Simulation summary

Calculations on an H atom (of a hydroxyl; nearest O at 1.023 and 1.48 Å; its O has Zn at 1.99 Å (which has 4 O), In at 2.20 Å (6 O), In at 2.27 Å (6 O)) at interstitial H (charge -1; as a hydroxyl; nearest metals Zn at 2.0 Å, In at 2.4 Å, In at 2.7 Å, In at 2.7 Å and In at 3.0 Å) in amorphous indium zinc oxide with an atomic In:Zn ratio of 1:1 with HSE06 on r2SCAN geometries (remark: such values missed their lab check, which had only other elements; a learned potential made the glass; metals trap two of the electrons, and in HSE06 such forms are almost never as stable as charge +1) yield a ²H quadrupolar coupling constant (C_Q) of 0.143 MHz and an asymmetry ηQ of the quadrupole coupling tensor of 0.20.
With LDA, we obtain for orthorhombic antipolar Hf₀.₅Zr₀.₅O₂ (space group No. 61, Pbca) containing indium on 3.12% and tantalum on 3.12% of its cation sites (stress-free, one quasi-random Hf15Zr15InTaO64 cell) (remark: not checked against measurements) a pseudocubic short-axis length of 4.966 Å, a bpc (apc ≤ bpc ≤ cpc) of 5.016 Å and a max(apc, bpc, cpc) of 5.191 Å.
With HSE06 on r2SCAN+rVV10 geometries, we obtain for polar orthorhombic (Pca21) HfO2 with Sc on 6.25% of the cation sites and Nb on 6.25% of the cation sites (stress-free, one quasi-random Hf28Sc2Nb2O64 cell, uniform polarization reversal with the polar and spacer layers swapping roles) (remark: another path to the same state is lower) a calculated electronic band gap (at the transition state) of 5.10 eV.
Calculations on CH₃C(CH)NCH* → CH₂C(CH)NCH* + H* on the Si-terminated CoSi₂(111) surface with rev-vdW-DF2 yield a C-H separation at the saddle point for the dissociating bond of 1.58 Å, a rigid-slab imaginary frequency at the first-order saddle point, given as a positive number of 843 1/cm, a q_ads(TS), net Bader charge of -2.12 e and an E_ZPE(TS) − E_ZPE(IS) of -0.18 eV.
Calculations on the gas-phase DEA channel As(SiH₃)₂ + e⁻ → As(SiH₃)⁻ + SiH₃ with B2GP-PLYP-D3(BJ)//ωB97X-D3(BJ) (remark: not checked against measurements) yield a 0 K thermochemical limit for the reaction of 1.15 eV.
Calculations on the reaction SiH2Cl2(g) → SiH2Cl* + Cl* (dissociative adsorption; SiH2Cl goes to the Ge atom and Cl to the Sn atom) at the two atoms of one dimer (bare Ge and bare Sn) on otherwise H-terminated Ge(001)-(2×1) (2.56 nm² cell) with rev-vdW-DF2//r2SCAN+rVV10 (remark: not checked against measurements) yield an adsorption energy before reaction (negative if bound) of -0.39 eV and a ΔE_rxn from the separated reactants to the product of -1.08 eV.
Calculations on one lithium atom on an unsupported, defect-free monolayer of 1T-SnS₂ with HSE06+rVV10 on r2SCAN+rVV10 geometries (remark: not checked against measurements) yield a barrier to cross the sheet from its landing position of 2.92 eV.
With r²SCAN, we obtain for S on N's site next to interstitial N in wurtzite AlN in P63mc (charge 0, atom: Al with 4 N at 1.86 to 2.31 Å and 1 S at 2.14 Å, 2.1 Å from the defect) a ground-state partial charge on aluminum from Bader analysis of 2.40 e and a Δq_Bader(Al) relative to the pristine bulk of 0.00 e.
With ωB97X-D3(BJ), we obtain for gaseous InMe2(PH3)⁻ (singlet, in loosely held pieces, anion of: dimethyl(phosphine)indium) a shortest In–C interatomic distance of 2.290 Å and an In–P interatomic distance of 3.681 Å.
Calculations on ditantalum boride (Ta₂B) in I4/mcm with RPBE//rev-vdW-DF2 (remark: not checked against measurements; has imaginary modes) yield a heat of formation at 298 K from harmonic phonons of -0.544 eV per atom.
Calculations on AlBrI₃(ads) on Al₃Ti(110) with Al termination with RPBE//rev-vdW-DF2 (remark: the same calculation in rev-vdW-DF2 missed its lab check) yield a formation energy (reference phases: Al(s), HBr(g), HI(g), H₂(g)) of -4.54 eV.
With GGA-PBEsol, we obtain for wurtzite Al₀.₆₇Sc₀.₃₃N containing 8.33 at.% yttrium relative to total cations ((0001) film at 0% biaxial strain, one quasi-random Al28Sc16Y4N48 cell) (remark: not checked against measurements) a unit-cell dimension a of 3.333 Å and a c lattice parameter of 4.990 Å.
With HSE06, we obtain for Cᵢ in 4H-silicon carbide (4H polytype, charge +1, spin 1/2, about C1 symmetry, nucleus: Si with 4 C at 1.83 to 1.88 Å, 2.58 Å from the atom with the most spin, mean of 2 alike) a Voronoi atomic spin population ρ of 0.033 electrons, an integrated s spin density inside the atomic PAW sphere of 0.007 electrons, an atomic p spin population ρp (PAW sphere) of 0.016 electrons and an atomic d spin population ρd (PAW sphere) of 0.007 electrons.
Calculations on the gas-phase dissociative ionization e⁻ + Hf(SiMe3)(OMe)3 → Hf(SiMe3)(OMe)2⁺ + OCH3 + 2 e⁻ with B2GP-PLYP-D3(BJ)//ωB97X-D3(BJ) (remark: not checked against measurements) yield a 0 K thermochemical limit for the reaction of 11.14 eV.
With RPBE on rescaled PBEsol geometries, we obtain for an atomic F adsorbate on the (110)-oriented surface of molybdenum (Mo) in Im3̄m (unreconstructed, with the step along [1-11], on the vicinal (5 4 -1) surface with terraces 11.5 Å wide, one F per 8.1 Å of step, with F in the terrace's middle, bonded to 3 Mo of the terrace) (remark: not checked against measurements) an energy relative to the most stable terrace site of 0.01 eV.
With r2SCAN+rVV10, we obtain for a vacuum-separated ZrO₂ (001) slab containing 6 cation planes and constructed from the non-centrosymmetric orthorhombic structure (space group Pca2_1) (polar axis c, with 1 × (O replaced by N on the positive face and H⁺ added on the negative face) per 27 Å² cell) (remark: not checked against measurements) a cation layer 1–2 spacing change vs. bulk (layer 1 at the positive polar face) of -13.0 %, a cation layer 2–3 spacing change vs. bulk (layer 1 at the positive polar face) of 1.7 %, a cation layer 3–4 spacing change vs. bulk (layer 1 at the positive polar face) of -0.8 %, a cation layer 4–5 spacing change vs. bulk (layer 1 at the positive polar face) of 0.6 % and a cation layer 5–6 spacing change vs. bulk (layer 1 at the positive polar face) of -1.3 %.
Calculations on gaseous Mo(allyl)(CO) (name: (allyl)(carbonyl)molybdenum) with ωB97M-V without VV10//ωB97X-D3(BJ) (remark: not checked against measurements; a ground state's spin is unsure) yield a mean static electronic polarizability ⟨α⟩ of 13.9 Å^3.
Calculations on the gas-phase dissociation In(O)Me → InO + CH3 with PBE0-D3(BJ)//ωB97X-D3(BJ) (remark: not checked against measurements) yield a 0 K bond dissociation energy of 2.14 eV.
Calculations on the reaction O-H* + ZnMe2 → O-ZnMe* + CH4 (first ligand exchange) on hydroxylated β-Ga₂O₃(010) with a terminal-OH coverage of 5.8 per nm² and a bridging-OH coverage of 5.8 per nm² (1.37 nm² cell) with transition-state theory on r2SCAN+rVV10 (remark: this method missed its lab check on barriers) yield a log10 of the rate constant in s⁻¹ from the adsorbed state at 100 °C of 9.9, a log10 of the rate constant in s⁻¹ from the adsorbed state at 200 °C of 10.6, a log10 of the rate constant in s⁻¹ from the adsorbed state at 300 °C of 11.0 and a log10 of the rate constant in s⁻¹ from the adsorbed state at 400 °C of 11.3.
Calculations on Sb in place of one Ta atom 2.2 Å below the Ta(110) surface with BEEF-vdW on rescaled rev-vdW-DF2 geometries (remark: the same calculation in rev-vdW-DF2 missed its lab check on pure metals) yield a substitution energy of Sb for Ta (Sb referenced to gas-phase SbH₃ minus 3/2 H₂, Ta to solid Ta) of -0.94 eV and an E_seg (vs. equivalent site 4.6 Å deep, negative when this site is preferred) of 0.53 eV.
Calculations on the 96 O atoms in amorphous oxide with a metal composition of In:Ga:Zn = 1:3:2 (defect-free, quenched sample 3) with HSE06 on r2SCAN geometries (remark: such values missed their lab check; a learned potential made the glass) yield a mean abs(C_Q) of O-17 over all sites of 4.05 MHz, a mean absolute value of C_Q (e²qQ/h) for ¹⁷O at the 58 sites bound to 3 metal centres of 4.92 MHz and a mean absolute value of C_Q (e²qQ/h) for ¹⁷O at the 36 sites bound to 4 metal centres of 2.70 MHz.
With optB88-vdW//r2SCAN+rVV10, we obtain for the reaction AlHMe2 → C2H6Al* + H* (by C-H scission, with the H going to the surface's N; AlHMe2 = hydridodimethylaluminium) on bare TiN(100) (1.16 nm² cell) (remark: not checked against measurements) an adsorbed-product state energy with respect to the isolated reactants of -0.85 eV.
With DD-r2SCAN, we obtain for O(P) in zinc blende gallium phosphide in F4̄3m (net spin 0 μB at charge +1 and 1 μB at charge 0) (remark: other motions may carry the capture; this level is far from its measurements; such barriers missed their lab check, and real ones can be far lower) a Marcus-theory energy barrier to electron capture, initial charge +1 of 0.24 eV.
With harmonic transition-state theory on r2SCAN+rVV10//rev-vdW-DF2, we obtain for the reaction SiClCH3* → SiCH3* + Cl* on Si-terminated TaSi2(10-12) (remark: the same calculation in rev-vdW-DF2 missed its lab check on barriers) a log10 of the rate constant of the forward reaction in s⁻¹ at 200 °C of 8.7, a log10 of the rate constant of the forward reaction in s⁻¹ at 300 °C of 9.4, a log10 of the rate constant of the forward reaction in s⁻¹ at 400 °C of 9.9 and a log10(k_rev/s⁻¹) at 300 °C, per site at unit coverages of 2.8.
Calculations on (CH₃)₃CNH₂ adsorbate on the silicon-terminated (112) face of tetragonal-phase MoSi₂ with optB88-vdW//rev-vdW-DF2 (remark: the same calculation in rev-vdW-DF2 missed its lab check on binding energies) yield a free energy of adsorption with harmonic vibrational contributions at 200 °C and 10 Pa of -0.07 eV, a free energy of adsorption with harmonic vibrational contributions at 300 °C and 10 Pa of 0.19 eV and a free energy of adsorption with harmonic vibrational contributions at 400 °C and 10 Pa of 0.45 eV.
Calculations on the etch step (*N)2(*NH)SiF + HF(g) → (*N)2SiF2···*NH2 (HF adding across the Si-N back bond (to *NH); biaxially strained by +4%) on β-Si₃N₄(0001) surface with 6.0 NH₂ groups and 6.0 NH groups per nm² (1.62 nm² cell) with r2SCAN+rVV10 yield a ΔE_ZPE, adsorbed reactant to TS of 0.03 eV, a vibrational zero-point correction to the saddle-point energy relative to the infinitely separated reactants of 0.10 eV, a zero-point contribution to the adsorption energy of the reactant of 0.06 eV and a zero-point energy correction to the reaction energy relative to the separated reactants of 0.14 eV.
With PW6B95-D3(BJ)//ωB97X-D3(BJ), we obtain for the gas-phase reaction Al(CH3)3 + Si(OH)3(Si(OH)3) → Al(Si(OH)3)(CH3)2 + Si(OH)3(CH3) (second reactant: a molecular model of an oxygen vacancy, which is an Si-Si bond; surface modeled: silica) (remark: not checked against measurements; another of the model's groups binds in the highest saddle, which may lie too low) a singlet TS enthalpy at 298 K with respect to the isolated reactants (step 2 of 2) of 49.0 kJ mol⁻¹.
Calculations on the surface reaction CH₂OH_ads → CH₂_ads + OH_ads on NiSi₂(111), Si termination with RPBE//rev-vdW-DF2 yield an Ea from the adsorbed reactant of 0.95 eV.
With a mean-field microkinetic model on optB88-vdW//rev-vdW-DF2 (worse than guessing on published processes), we obtain for thermal ALD of RhAl on Al/Rh-terminated RhAl(110) from Rh(C2H4)2Cp, then AlI3, then H2 (doses: 10 Pa for 2 s then 100 Pa for 10 s then 100 Pa for 10 s, with 5 s purges) (remark: this model missed its lab check; the model has no sink for the precursor's carbon, so any that stays limits growth; self-limited growth, off the film's composition; not yet steady) a net GPC (Al, 100 °C) of 0.030 atoms/nm² and a net GPC (Rh, 100 °C) of 0.32 atoms/nm².
Calculations on the gas-phase reaction Si(nPr)(OMe)3 → SiH(OMe)3 + propene with CCSD(T)//PBE0-D3(BJ) (remark: not checked against measurements) yield a molar enthalpy of reaction, Δ_rH_m, at 298 K of 121.9 kJ mol⁻¹.
With r²SCAN, we obtain for an isolated [111] wire in vacuum, 1.24 nm in diameter, of niobium (Nb) in Im3̄m (19 atoms per repeat) (remark: not checked against measurements; magnetic here, unlike the bulk, perhaps spuriously) a per-atom excess energy E_exc vs. bulk (0 K) of 0.847 eV per atom and an excess energy per unit nominal surface area at 0 K of 2.30 J/m^2.
With LAK on r2SCAN geometries, we obtain for a Ga atom (bonded to 4 O; 2.76 Å from the defect) at interstitial H (charge +1; as a hydroxyl; nearest metals Zn at 2.4 Å, In at 2.7 Å, Ga at 2.8 Å, In at 2.8 Å and Zn at 3.0 Å) in amorphous oxide with a metal composition of In:Ga:Zn = 5:1:3 (remark: such values missed their lab check; a learned potential made the glass) a C_Q (e²qQ/h) of ⁷¹Ga of 12.2 MHz.